Calculated properties

With PET-OMAD-S (machine-learned potential), we obtain for K3NaCr2O8 [P-3m1] (at 3 GPa) a lowest ω$_{opt}$(Γ) (< 0 if imaginary) of 40.23 cm^-1.